Calculations on Sb incorporated on the Sn sublattice (next to 1 Ge and 3 Sn) in Sn3Ge7Si2 (P3m1, No. 156) (1 in 9) with LDA yield an average DOS within approximately ±0.4 eV of the Fermi level of 0.222 states/eV per atom.
Measurements on Np3As4 (I-43d) find an ordered moment of 1.7 μB (for Np, 0 K, Mössbauer spectroscopy). With HSEsol, we obtain for Th3P4-type Np3As4 an average DOS within approximately ±0.4 eV of the Fermi level of 0.201 states/eV per atom, a DOS spin polarization near EF of 51.93 % and a max. atomic spin moment ms of 3.020 μB.
With optB88-vdW, we obtain for VIr3 (Pm-3m) an average DOS within approximately ±0.4 eV of the Fermi level of 0.671 states/eV per atom.
Calculations on a neutral Al-on-Ru antisite (next to 8 Al, 3 Ni and 3 Ru) in Ru2CoNi3Al6 (P3m1, No. 156) (48-atom cell) with OFR2 yield an average DOS within approximately ±0.4 eV of the Fermi level of 0.441 states/eV per atom.
Calculations on Sb incorporated on the Nb sublattice in L12 NbRh3 (25% Sb) with PBEsol yield an average DOS within approximately ±0.4 eV of the Fermi level of 0.694 states/eV per atom.
Calculations on Cd incorporated on the Al sublattice (13-fold site) in Ti6Ir7Al16 (Fm-3m, No. 225) (1 in 16) with HSE12 (remark: doubtful) yield an average DOS within approximately ±0.4 eV of the Fermi level of 0.412 states/eV per atom.
Calculations on the neutral Xe interstitial in Hf5IrGa2 (Fmmm, No. 69) (32-atom cell) with MS-B86bl yield an average DOS within approximately ±0.4 eV of the Fermi level of 0.857 states/eV per atom.
With HSEsol, we obtain for Zn incorporated on the Al sublattice in tetragonal Pt3Al (P4/mbm, No. 127) (25% Zn) an average DOS within approximately ±0.4 eV of the Fermi level of 0.441 states/eV per atom.
Calculations on Fe3Pt5Co2 (P2/m, No. 10) with r2SCAN yield an average DOS within approximately ±0.4 eV of the Fermi level of 0.553 states/eV per atom, a DOS spin polarization near EF of -49.74 % and a max. atomic spin moment ms of 3.350 μB.
Calculations on CaCo2SiGe (I4mm, No. 107) with HSE12s yield an average DOS within approximately ±0.4 eV of the Fermi level of 0.218 states/eV per atom.
Calculations on Bi substituting for Sn (site 1 of 2) in CaRu4Sn6 (I-42m) (1 in 18) with HISS yield an average DOS within approximately ±0.4 eV of the Fermi level of 0.362 states/eV per atom.
Calculations on the neutral He interstitial in Sr2MgIr4Ge3 (P-4m2, No. 115) (30-atom cell) with PBEsol yield an average DOS within approximately ±0.4 eV of the Fermi level of 0.367 states/eV per atom.
With PBEsol, we obtain for Hf3ScZn2Al6 (R3m, No. 160) an average DOS within approximately ±0.4 eV of the Fermi level of 0.546 states/eV per atom and a ΔE_mix vs. R-3m Sc2ZnAl3 and R-3m Hf2ZnAl3 of 10.96 meV per atom.
With rSCAN, we obtain for L12 TiAl3 an average DOS within approximately ±0.4 eV of the Fermi level of 0.528 states/eV per atom.
Calculations on a neutral W vacancy in NbWS4 (P1, No. 1) (36-atom cell) with rev-vdW-DF2 yield an average DOS within approximately ±0.4 eV of the Fermi level of 0.525 states/eV per atom.
With r²SCAN+D3(BJ)-ATM, we obtain for Sr6Zn5Al (Cmmm, No. 65) an average DOS within approximately ±0.4 eV of the Fermi level of 0.648 states/eV per atom.